Q: What does ωB97X-D3(BJ) give for gaseous MoPhCl5 (name: pentachloro(phenyl)molybdenum)?
A: The largest Cl-Mo-Cl angle is 160 degrees.